{"compound": "matlockite-type SrClF", "space_group": "P4/nmm", "method": "r2SCAN", "computed least direct gap [eV]": 6.52}
{"compound": "sodium hexatitanate", "space_group": "C2/m, no. 12", "measured": "band gap = 3.5 eV (powder)", "method": "r2SCANh", "computed least direct gap [eV]": 4.38}
{"compound": "zinc-blende gallium phosphide", "system": "r2SCAN-optimized structure", "measured": "smallest direct gap = 2.9 eV (300 K)", "method": "an optimally tuned hybrid with spin-orbit coupling", "computed least direct gap [eV]": 2.79}
{"compound": "orthorhombic dicalcium germanide", "method": "r2SCAN0", "computed least direct gap [eV]": 1.53}